First-principles data

## Zn8Se7S [F-43m], (110) facet, terminated by Zn4Se4 over Zn4Se3S, from the bulk band edges
hybrid DFT (HSE06) results
CBM depth below vacuum: 3.9 eV

## Y3AsO6 [Cmc21], (010) surface, ending in As over 2 O, O and 2 Y, from the bulk band edges
DFT (r2SCAN) results
CBM depth below vacuum: 1.3 eV

## ZrMg2O4 [C2/m], (100) facet, terminated by O over Mg, from the bulk band edges
hybrid DFT (HSE06) results
CBM depth below vacuum: 1.7 eV

## BaMgCoF6 [C2/c], (111) surface, ending in F over Ba, from the bulk band edges
r2SCAN+U results
CBM depth below vacuum: 1.7 eV

## CoAgPO4 [P-1], (011) facet, terminated by O over O and AgCoP, from the bulk band edges
r2SCAN+U results
CBM depth below vacuum: 3.7 eV

## SnBeAsP [Cc], (20-1) facet, terminated by P over Sn, from the bulk band edges
DFT (r2SCAN) results
CBM depth below vacuum: 4.3 eV

## MnCaP2O7 [P-1], (110) facet, terminated by 2 O over Mn, from the bulk band edges
r2SCAN+U results
CBM depth below vacuum: 2.2 eV

## Ga2Te5 [I4/m], (100) facet, terminated by Te over Te and Ga2Te, from the bulk band edges
hybrid DFT (HSE06) results
CBM depth below vacuum: 4.4 eV

## Fe3F8·2H2O [P-1], (111) facet, terminated by 2 H over O, half a plane of F and F, from the bulk band edges
hybrid DFT (HSE06) results
CBM depth below vacuum: 4.5 eV

## SnAl4O7 [Pmn21], (110) facet, terminated by Al over O, from the bulk band edges
hybrid DFT (HSE06) results
CBM depth below vacuum: 2.9 eV

## Zn2Ge3O8 [P4332], (110) facet, terminated by half a plane of Ge2O4 over 2 O, from the bulk band edges
DFT (r2SCAN) results
CBM depth below vacuum: 5.0 eV

## wurtzite-stannite MnCu2SiSe4, (120) facet, terminated by CuSe over MnSe and Se, from the bulk band edges
DFT (r2SCAN) results
CBM depth below vacuum: 3.8 eV

## In2Mn3Sb3O14 [C2/m], (110) facet, terminated by half a plane of O over O, from the bulk band edges
r2SCAN+U results
CBM depth below vacuum: 4.8 eV

## AuLaO3 [Pbcm], (100) facet, terminated by LaO2 over O, from the bulk band edges
hybrid DFT (HSE06) results
CBM depth below vacuum: 2.5 eV

## Ga4Sb3As [P-43m], (210) surface, ending in Ga over SbAs, from the bulk band edges
hybrid DFT (HSE06) results
CBM depth below vacuum: 4.2 eV

## VZrO4 [I41/a], (112) facet, terminated by O over 2 O, from the bulk band edges
hybrid DFT (HSE06) results
CBM depth below vacuum: 4.6 eV

## KC6O3NH2Cl2 [P-1], (010) surface, ending in O over H, from the bulk band edges
hybrid DFT (HSE06) results
CBM depth below vacuum: 3.6 eV

## wurtz-stannite CdAg2GeS4, (010) facet, terminated by Ag2S2 over GeS, from the bulk band edges
hybrid DFT (HSE06) results
CBM depth below vacuum: 4.4 eV

## CdC12N2H10Br2 [P-1], (1-11) facet, terminated by 2 H over CdC12N2H6Br2, from the bulk band edges
hybrid DFT (HSE06) results
CBM depth below vacuum: 3.6 eV

## InTeS [P21/c], (010) facet, terminated by InTe over 2 S, from the bulk band edges
r2SCAN+rVV10 results
CBM depth below vacuum: 4.8 eV

## SrHf4As6O24 [R-3], (10-14) facet, terminated by O over Hf2O2, from the bulk band edges
DFT (r2SCAN) results
CBM depth below vacuum: 2.6 eV

## WSiO5 [C2/c], (10-1) surface, ending in half a plane of SiO over O, from the bulk band edges
DFT (r2SCAN) results
CBM depth below vacuum: 6.5 eV

## NbTl3Se4 [I-43m], (111) facet, terminated by Se over Se, from the bulk band edges
hybrid DFT (HSE06) results
CBM depth below vacuum: 3.7 eV

## Sr3B2S6 [C2/c], (110) facet, terminated by Sr over S, from the bulk band edges
DFT (r2SCAN) results
CBM depth below vacuum: 1.9 eV

## Sr2InIrO6 [P21/c], (010) surface, ending in O over O, from the bulk band edges
hybrid DFT (HSE06) results
CBM depth below vacuum: 4.4 eV

## CdPb6TeO10 [C2221], (001) facet, terminated by half a plane of O over O and PbTe, from the bulk band edges
hybrid DFT (HSE06) results
CBM depth below vacuum: 3.8 eV

## Ba2SiTe2S2 [P21/m], (10-4) facet, terminated by Ba0.5Te0.5 (out of Ba2SiTe2S2) over half a plane of Ba2SiTe2S2, Ba1.5SiTe1.5S2 (out of Ba2SiTe2S2) and Ba2SiTe2S2, from the bulk band edges
r2SCAN+rVV10 results
CBM depth below vacuum: 1.7 eV

## RhSbO4 [I41md], (110) surface, ending in 2 O over RhSb, from the bulk band edges
DFT (r2SCAN) results
CBM depth below vacuum: 5.7 eV

## MgHgCd2Se4 [I-42m], (110) surface, ending in MgHgSe2 over Cd2Se2, from the bulk band edges
r2SCAN+rVV10 results
CBM depth below vacuum: 4.9 eV

## AlAgTe2 [I-42d], (101) facet, terminated by Te over Al, from the bulk band edges
r2SCAN+rVV10 results
CBM depth below vacuum: 3.7 eV

## ZrSe2O6 [P21/c], (011) facet, terminated by O over Se and O, from the bulk band edges
hybrid DFT (HSE06) results
CBM depth below vacuum: 3.5 eV

## Dy3CuGeS7 [P63], (10-10) surface, ending in S over S and Dy, from the bulk band edges
DFT (r2SCAN) results
remark: 4f levels left out
CBM depth below vacuum: 3.7 eV